Computed values

TASK predicts that Sr4AgAu3Bi4 [Cm] has a DOS within ~0.4 eV of EF of 0.046 states/eV per atom. HSE06 hybrid DFT predicts that ordered Al0.5In0.5Te [Cm] has a DOS within ~0.4 eV of EF of 0.184 states/eV per atom. r2SCAN meta-GGA predicts that Ba3NbSn2O9 [P-3m1] has a DOS within ~0.4 eV of EF of 0.282 states/eV per atom. AM05 gives Ta8AlGaGe2 [P422] (-1.2% biaxial strain in the (001) plane) a DOS within ~0.4 eV of EF of 0.583 states/eV per atom. WC predicts that HfAgZn2 [Immm] has a DOS within ~0.4 eV of EF of 0.404 states/eV per atom. vdW-DF3-opt2 predicts that TaW4Mo [Pm] has a DOS within ~0.4 eV of EF of 0.442 states/eV per atom. optB88-vdW predicts that TiMo3Se2Te6 [P3m1] (uniaxially strained by +2% along [1-100], zero transverse strain) has a DOS within ~0.4 eV of EF of 0.306 states/eV per atom. SCAN gives PdAuNi2Sn8 [I4/mmm] a DOS within ~0.4 eV of EF of 0.386 states/eV per atom.